Computed values

Compound, Space group, Case, experiment, Functional, Result
TbMgNi, Cmcm, -, -, DFT (r2SCAN), theoretical density 6.33 g/cm^3; decomposition energy ΔEd (compound minus competing phases) -10 meV atom⁻¹; N(EF) 0.64 per eV per atom
TaV, Cmmm, -, -, r2SCAN+rVV10, theoretical density 12.04 g/cm^3; decomposition energy ΔEd (compound minus competing phases) 159 meV atom⁻¹; E_coh per atom 6.58 eV per atom; N(EF) 1.00 per eV per atom
Ac2BrF5, P-3m1, -, -, DFT (r2SCAN), theoretical density 6.92 g/cm^3; E_coh per atom 5.81 eV per atom
In(HCO2)2(OH), I-42d, -, -, DFT (r2SCAN), theoretical density 3.09 g/cm^3; decomposition energy ΔEd (compound minus competing phases) 92 meV atom⁻¹; E_coh per atom 4.69 eV per atom
K5Na(IO3)6, P3, spin-paired calculation, -, DFT (r2SCAN), theoretical density 4.00 g/cm^3; E_coh per atom 3.12 eV per atom
ThMnGe, P4/nmm, -, -, DFT (r2SCAN), theoretical density 9.21 g/cm^3; decomposition energy ΔEd (compound minus competing phases) 33 meV atom⁻¹; E_coh per atom 4.92 eV per atom; N(EF) 0.32 per eV per atom
LaIr3, Pm-3m, -, -, DFT-PBE, theoretical density 16.60 g/cm^3; decomposition energy ΔEd (compound minus competing phases) 416 meV atom⁻¹; E_coh per atom 6.67 eV per atom; N(EF) 0.97 per eV per atom
LaRuGe, P4/nmm, -, -, DFT-PBEsol, theoretical density 8.08 g/cm^3; N(EF) 0.80 per eV per atom
La3Pd4Zn4, Immm, -, -, DFT (r2SCAN), theoretical density 8.14 g/cm^3; decomposition energy ΔEd (compound minus competing phases) -11 meV atom⁻¹; E_coh per atom 3.82 eV per atom; N(EF) 0.49 per eV per atom
LiTl2InCl6, I4/m, -, -, r2SCAN+rVV10, theoretical density 4.96 g/cm^3; E_coh per atom 3.21 eV per atom
KBiCo2O6, P-31m, no spin, -, DFT (r2SCAN), theoretical density 5.02 g/cm^3; E_coh per atom 4.22 eV per atom
W2ReSi6, Immm, -, -, DFT-PBEsol, theoretical density 10.07 g/cm^3; N(EF) 0.24 per eV per atom
CdSc2S4 thiospinel, -, -, -, DFT (r2SCAN), theoretical density 3.51 g/cm^3; decomposition energy ΔEd (compound minus competing phases) -22 meV atom⁻¹; E_coh per atom 4.81 eV per atom
Cs2CaH2F2, I4/mmm, -, -, r2SCAN+rVV10, theoretical density 3.88 g/cm^3; decomposition energy ΔEd (compound minus competing phases) 26 meV atom⁻¹; E_coh per atom 3.46 eV per atom
LaPaF8, P422, -, -, DFT (r2SCAN), theoretical density 5.98 g/cm^3; decomposition energy ΔEd (compound minus competing phases) -37 meV atom⁻¹; E_coh per atom 5.96 eV per atom
epsilon-zinc(II) hydroxide, -, -, "density = 3.05 g/cm³ (orthorhombic, 298 K)", DFT (r2SCAN), theoretical density 3.18 g/cm^3; decomposition energy ΔEd (compound minus competing phases) 1 meV atom⁻¹; E_coh per atom 3.65 eV per atom
LiMgHf2Sb2, P-4m2, -, -, DFT-PBE, theoretical density 8.26 g/cm^3; decomposition energy ΔEd (compound minus competing phases) 170 meV atom⁻¹; E_coh per atom 3.89 eV per atom; N(EF) 0.62 per eV per atom
CaLuPd2, Fm-3m, -, -, DFT-PBE, theoretical density 8.44 g/cm^3; decomposition energy ΔEd (compound minus competing phases) 35 meV atom⁻¹; E_coh per atom 4.15 eV per atom; N(EF) 0.51 per eV per atom
CsSbO3, R-3, -, -, vdW-DF3-opt2, theoretical density 5.36 g/cm^3; decomposition energy ΔEd (compound minus competing phases) -13 meV atom⁻¹
Cu3BrCl2, Imm2, -, -, DFT (r2SCAN), theoretical density 4.66 g/cm^3; decomposition energy ΔEd (compound minus competing phases) 54 meV atom⁻¹; E_coh per atom 3.08 eV per atom
YIrGa, Pnma, -, -, DFT (r2SCAN), theoretical density 10.25 g/cm^3; decomposition energy ΔEd (compound minus competing phases) -26 meV atom⁻¹; E_coh per atom 5.64 eV per atom; N(EF) 0.54 per eV per atom
RbBaScGe2O7, P21/m, -, -, DFT (r2SCAN), theoretical density 4.81 g/cm^3; decomposition energy ΔEd (compound minus competing phases) -19 meV atom⁻¹; E_coh per atom 5.45 eV per atom
CaNd8S9F8, Amm2, -, -, DFT (r2SCAN), theoretical density 5.55 g/cm^3; decomposition energy ΔEd (compound minus competing phases) 44 meV atom⁻¹
SrLaAl6, P-6m2, -, -, DFT (r2SCAN), theoretical density 3.49 g/cm^3; decomposition energy ΔEd (compound minus competing phases) 49 meV atom⁻¹; E_coh per atom 3.74 eV per atom; N(EF) 0.41 per eV per atom